Calculated properties

Compound; Space group; Case; Functional; Remark; Result; experimental value
Co₇IrPt₂₄; Pm3̄m, #221; -; r2SCAN meta-GGA; -; "largest local moment 2.31 μ_B; saturation magnetization 0.54 T; abs(P(E_F)) 7 %; energy of the lowest non-ferromagnetic order relative to the ferromagnetic state 11 meV per magnetic atom"; -
BaPd2Sn; Pnma; -; r2SCAN meta-GGA; -; "ρ 8.00 g/cm³; decomposition energy (negative if stable) 27 meV/atom; E_coh 4.10 eV/atom; Fermi-level density of states 0.46 per eV per atom"; -
(202̄1)-oriented AgCuGa₂O₄ surface; P6̄m2, #187; -; r2SCAN meta-GGA; may be polar; surface energy 1.07 J/m^2; -
Ba₄Nd₄Cd₄HF; I4̄, #82; -; r2SCAN+rVV10; "4f moments left out; the magnetic order is undecided"; net magnetization 0.08 μB/atom; -
cubic sodium tungsten bronze Na₃W₄O₁₂; Im3̄, #204; -; r2SCAN meta-GGA; -; E_form -2.33 eV/atom; -
BaSrBi₆; Cm, #8; -; r2SCAN+rVV10; -; E_form -0.54 eV/atom; -
BaAl₂ZrO₆; C2/c, #15; -; r2SCAN meta-GGA; -; cell volume per atom 13.5 Å³/atom; -
Ta2N3; P-4m2; neutral N vacancy; r2SCAN meta-GGA; -; change in net spin moment caused by a single vacancy 0.00 μ_B; -
TbYSb₂; P3̄m1, #164; -; r2SCAN+rVV10; -; cell volume per atom 30.5 Å³/atom; -
ScHf₃N₄; Cmmm, #65; -; r2SCAN meta-GGA; 97% if the elements aren't told apart; Wulff area ratio A_{hkl}/A_total for the dominant form 64 %; -
C₂H₆BPO₃; P3, #143; -; r2SCAN+rVV10; -; "ρ 1.53 g/cm³; decomposition energy (negative if stable) 53 meV/atom; E_coh 4.67 eV/atom"; -
(001)-oriented Ti₂MoAu₂ surface; I4/mmm, #139; -; r2SCAN meta-GGA; -; electron work function 4.51 eV; -
Zr₁₄N₁₉; Cmcm, #63; -; r2SCAN meta-GGA; -; cell volume per atom 12.2 Å³/atom; -
(101̄0)-oriented Ni3Sn-type UPt₃ surface; -; -; DFT (PBEsol); -; surface energy 1.76 J/m^2; -
BaLa2MgSe5; Pnma; -; r2SCAN+rVV10; -; calculated E_g (direct) 2.04 eV; -
Y4Rh3; I-43d; (211) surface; r2SCAN meta-GGA; -; surface energy 1.20 J/m^2; -
InN; P42/mnm; -; r2SCAN+rVV10; -; net magnetization 0.00 μB/atom; -
Ni₄Ga₄Si₄H; R3m, #160; non-spin-polarized; r2SCAN meta-GGA; -; "ρ 6.15 g/cm³; E_coh 4.09 eV/atom; Fermi-level density of states 0.25 per eV per atom"; -
Li₄Zn₂GaSbS₈; P1, #1; -; r2SCAN+rVV10; -; net magnetization 0.00 μB/atom; -
InCl; Pa3̄, #205; -; r2SCAN+rVV10; -; E_form -0.96 eV/atom; InCl (cubic, P213): formation enthalpy = -186.2 kJ/mol (298 K)
SrNiIn4; Cmcm; (010) surface, no spin; r2SCAN meta-GGA; -; surface energy 0.78 J/m^2; -
K2Ti4O9; P-3c1; -; r2SCAN meta-GGA; -; "ρ 3.54 g/cm³; decomposition energy (negative if stable) 57 meV/atom; E_coh 6.13 eV/atom"; -
KTa₁₄Nb₄Se₄; P4/mmm, #123; -; r2SCAN meta-GGA; -; "modulus of rigidity 42 GPa; Young's modulus of elasticity 107 GPa"; -
SrBi₂O₆; P3̄1m, #162; -; HSE06 hybrid DFT; -; "calculated E_g (direct) 2.91 eV; calculated SOC-corrected band gap 2.81 eV"; band gap = 1.93 eV (PbSb2O6 type)